First-principles data

gas-phase reaction Si(CH3)3(N(CH3)2) + SiF(OH)(OSiH3)2 → Si(CH3)3(OSiF(OSiH3)2) + HN(CH3)2, second reactant: a molecular model of a silanol beside a fluoride; surface modeled: silica | ωB97M-V//ωB97X-D3(BJ) (remark: not checked against measurements) | enthalpy of activation at 298 K (singlet pathway, from separated reactants): 13.6 kJ mol⁻¹
gas-phase reaction Al(CH3CH(CH2)CH3)Br2 → AlHBr2 + CH3C(CH2)CH3 | ωB97M-V//PBE0-D3(BJ) (remark: this method missed its lab check on main-group barriers) | enthalpy of activation at 298 K for a single step: 115.2 kJ mol⁻¹
gas-phase ligand exchange Pt(MeCp)(CH3)3 + Si2H6 → PtH(MeCp)(CH3)2 + CH3SiH2SiH3 | PBE0-D3(BJ)//ωB97X-D3(BJ) (remark: not checked against measurements; part of the path wasn't followed, so the barrier may be higher) | enthalpy of activation at 298 K (singlet pathway, from separated reactants): 114.9 kJ mol⁻¹
gas-phase reaction Mo(OtBu)6 + NH3 → Mo(NH2)(OtBu)5 + tBuOH | ωB97M(2)//PBE0-D3(BJ) (remark: not checked against measurements; the barrier from the reactants' complex may be much higher) | enthalpy of activation at 298 K (one step, relative to separated reactants): 175.7 kJ mol⁻¹
the gas-phase reaction SiH3(hmds) → SiH2 + SiMe3(NHSiMe3), hmds: bis(trimethylsilyl)amido | CCSD(T)//PBE0-D3(BJ) (remark: not checked against measurements) | ΔH‡ (298 K), one step: 294.4 kJ mol⁻¹
the gas-phase insertion SiH(CH3)3 + SiHCl → CH3Si(CH3)2SiH2Cl | ωB97M-V//ωB97X-D3(BJ) (remark: this method missed its lab check on activation energies) | enthalpy of activation at 298 K (singlet pathway, from separated reactants): -11.0 kJ mol⁻¹
gas-phase protolysis Co(acac)2 + HCOOH → Co(HCOO)(acac) + Hacac, Hacac: acetylacetone (enol), acac: acetylacetonate | r²SCAN-D4//ωB97X-D3(BJ) (remark: the same calculation in ωB97M-V missed its lab check on activation energies; the saddle lies below the separated products) | ΔH$_{act}$ at 298 K (quartet PES, separated reactants as zero): -10.9 kJ mol⁻¹
gas-phase silylation reaction Al(CH$_3$)$_2$Cl + SiH$_4$ → Al(SiH$_3$)(CH$_3$)$_2$ + HCl | r²SCAN-D4//ωB97X-D3(BJ) (remark: not checked against measurements; the saddle lies below the separated products) | enthalpy of activation at 298 K (singlet pathway, from separated reactants): 145.0 kJ mol⁻¹
the gas-phase reaction GeMe3(NHMe) → GeHMe3 + HN=CH2 | ωB97M-V//PBE0-D3(BJ) (remark: not checked against measurements) | ΔH‡ (298 K), one step: 315.1 kJ mol⁻¹ | single-step Gibbs free energy barrier at 298 K and 1 bar: 320 kJ mol⁻¹ | single-step Gibbs free energy barrier at 500 K and 1 bar: 323 kJ mol⁻¹ | single-step Gibbs free energy barrier at 700 K and 1 bar: 325 kJ mol⁻¹
gas-phase reaction CH3C(O)OH + Si(NH2)(OSiH3)3 → NH3 + Si(OSiH3)3(OC(O)(CH3)), second reactant: a molecular model of an amino group on oxide; surface modeled: silicon oxynitride | PW6B95-D3(BJ)//ωB97X-D3(BJ) (remark: not checked against measurements) | enthalpy of activation at 298 K (singlet pathway, from separated reactants): -15.1 kJ mol⁻¹
gas-phase formation of ZrHF$_3$ and SiH$_3$SiH$_2$F from ZrF$_4$ and Si$_2$H$_6$ via ligand exchange | PW6B95-D3(BJ)//ωB97X-D3(BJ) (remark: not checked against measurements; the saddle lies below the separated products) | enthalpy of activation at 298 K (singlet pathway, from separated reactants): 84.8 kJ mol⁻¹
gas-phase reaction Ir(hfac)(CO)2 + H2 → IrH(CO)2 + Hhfac, hfac: hexafluoroacetylacetonato | PBE0-D3(BJ)//ωB97M-V (remark: not checked against measurements; the saddle lies below the separated products; oxidative addition wasn't searched) | enthalpy of activation at 298 K (one step, relative to separated reactants): 95.0 kJ mol⁻¹
the gas-phase reaction SbEt3 + H2O → SbEt2(OH) + C2H6 | PBE0-D3(BJ) (remark: not checked against measurements; the barrier from the reactants' complex may be much higher) | enthalpy of activation at 298 K (one step, relative to separated reactants): 173.7 kJ mol⁻¹ | S(TS) − ΣS(separated reactants) at 298 K and 1 bar, one step: -145 J/(mol K)
gas-phase reaction BH2(OH) → BH + H2O | ωB97M(2)//PBE0-D3(BJ) (remark: not checked against measurements; the saddle lies below the separated products) | ΔH‡ (298 K), one step: 479.0 kJ mol⁻¹
the gas-phase reaction Ru(CH2CHCH2)2(cod) → RuH(CH2CHCH2)(cod) + CH2CCH2, cod: 1,5-cyclooctadiene | ωB97M-V (remark: this method missed its lab check on main-group barriers; the saddle lies below the separated products; a bond opens before this saddle, over an unknown barrier) | enthalpy of activation at 298 K for a single step: 137.2 kJ mol⁻¹ | Eyring activation entropy at 298 K and 1 bar (single step): 17 J/(mol K)
gas-phase reaction GaCl2(NHtBu) → GaCl2(NH2) + Me2C=CH2 | CCSD(T)//PBE0-D3(BJ) (remark: not checked against measurements) | ΔH‡ (298 K), one step: 295.9 kJ mol⁻¹
gas-phase reaction Si(nPr)Cl3 + HF → SiFCl3 + C3H8 | ωB97M(2)//PBE0-D3(BJ) (remark: not checked against measurements; the barrier from the reactants' complex may be much higher) | enthalpy of activation at 298 K (one step, relative to separated reactants): 175.0 kJ mol⁻¹
the gas-phase ligand exchange SiH3N(CH3)2 + AlH3 → SiH4 + AlH2(N(CH3)2) | PW6B95-D3(BJ)//ωB97X-D3(BJ) (remark: not checked against measurements) | enthalpy of activation at 298 K (singlet pathway, from separated reactants): -51.7 kJ mol⁻¹
gas-phase reaction Al(iBu)3 + H2O → Al(iBu)2(OH) + isobutane | PBE0-D3(BJ) (remark: not checked against measurements; the reactants first form a complex; the barrier from the reactants' complex may be much higher) | enthalpy of activation at 298 K (one step, relative to separated reactants): -18.7 kJ mol⁻¹ | S(TS) − ΣS(separated reactants) at 298 K and 1 bar, one step: -144 J/(mol K)
gas-phase reaction WHBr3 → WBr2 + HBr | PBE0-D3(BJ) (remark: not checked against measurements; the products need a change of spin) | ΔH‡ (298 K), one step: 310.3 kJ mol⁻¹ | entropy change from reactants to transition state at 298 K and 1 bar, one step: 24 J/(mol K)
gas-phase ligand exchange WH2Cp2 + Al(CH3)3 → WH(CH3)Cp2 + AlH(CH3)2 | r²SCAN-D4//ωB97X-D3(BJ) (remark: not checked against measurements) | enthalpy of activation at 298 K (singlet pathway, from separated reactants): 141.5 kJ mol⁻¹
the gas-phase reaction Hf(iPr)4 → HfH(iPr)3 + propene | r²SCAN-D4//PBE0-D3(BJ) (remark: not checked against measurements; the saddle lies below the separated products) | ΔH‡ (298 K), one step: 104.2 kJ mol⁻¹
the gas-phase ligand exchange B(CH3)3 + AlCl3 → BCl(CH3)2 + Al(CH3)Cl2 | PBE0-D3(BJ)//ωB97X-D3(BJ) (remark: not checked against measurements; the saddle lies below the separated products) | enthalpy of activation at 298 K (singlet pathway, from separated reactants): 12.6 kJ mol⁻¹
gas-phase reaction SiHCl3 → SiCl2 + HCl | ωB97M-V//PBE0-D3(BJ) (remark: this method missed its lab check on main-group barriers) | enthalpy of activation at 298 K for a single step: 288.9 kJ mol⁻¹